Simulation summary

1. dhcp Al, neutral aluminum interstitial (Al_{i}), vs. pure elements, 36 atoms/cell: WC (remark: doubtful: it includes the strain energy of another functional's geometry) defect formation enthalpy ΔH_f 3.67 eV
2. AlO6ScY2 in No. 146, neutral antisite scandium on the yttrium sublattice (ScY) (site 2 of 2), vs. pure elements, 40 atoms/cell: GGA-PBE (remark: doubtful: it includes the strain energy of another functional's geometry) defect formation enthalpy ΔH_f 0.40 eV